Computed values

LDA run on MnBi₂Te₄ (P1̄, #2), Pb_Bi (6-fold site), 1 in 8 (remark: not the ground state) finished: net spin moment of the cell = 19 μB, largest spin moment on one atom = 3.953 μB